First-principles data

Crystal; System; Functional; Remark; Result
bare Ru(0001); "reaction RuO4 → RuO3* + O* at a full inhibitor layer of butanal (bound by butanal → C4H7O* + ½ H2; 3.8 per nm²), less one molecule per cell,, 1.57 nm² cell"; r2SCAN+rVV10; "not checked against measurements; from a constrained structure, not a true saddle; the inhibitors move aside, over an unknown barrier"; "transition-state energy (relative to the separated reactants) -4.37 eV; shift of the transition-state energy by the inhibitor (inhibited less uninhibited surface, each at its best site) 0.89 eV"
methylated amorphous SiO2 (a model of SiOCH), with 2.8 Si-CH3 and 1.4 OH per nm²; "reaction O-[C4H12NSi]* + MoO2Cl2 → O-MoOCl2(O[C4H12NSi])* at a full inhibitor layer of bis(dimethylamino)dimethylsilane (bound by SiMe2(NMe2)2 + H* → SiC4H12N* + C2H7N; 0.7 per nm²), 1.45 nm² cell"; rev-vdW-DF2//r2SCAN+rVV10; "not checked against measurements; from a constrained structure, not a true saddle; one patch of a glass that a learned potential made; the slab may have a lower form"; "transition-state energy (relative to the separated reactants) 1.36 eV; activation barrier (from the adsorbed state) 1.79 eV"
hydroxylated α-Al2O3(0001), with 15.3 bridging OH per nm²; "reaction O-AlMe2* + O3 → O-AlMe(OOOMe)* (oxidant's insertion; following O-H* + AlMe3 → O-AlMe2* + CH4; the grafted Al is bonded to one O and one OH of the surface), 1.37 nm² cell"; RPBE//r2SCAN+rVV10; "not checked against measurements; a barrierless path may exist; a lower path may exist; a spin crossing wasn't calculated; its electronic state is in doubt; one determinant describes ozone poorly"; "transition-state energy (relative to the separated reactants) -0.21 eV; reverse barrier 2.36 eV"
amorphous Si3N4 with 4.3 NH2 and 4.3 NH per nm²; "reaction [C2HN3]H* + RuO4 → [C2HN3]ORuO2(OH)* at a full inhibitor layer of 1,2,4-triazole (bound by triazole + NH2* → C2H2N3* + NH3; 3.4 per nm²), 1.16 nm² cell"; rev-vdW-DF2//r2SCAN+rVV10; "not checked against measurements; its edge-sharing tetrahedra may be unusually reactive; one patch of a glass that a learned potential made; the slab has a lower form"; "transition-state energy (relative to the separated reactants) 0.68 eV; activation barrier (from the adsorbed state) 1.16 eV; reaction energy (from the separated reactants to the adsorbed products) -1.30 eV"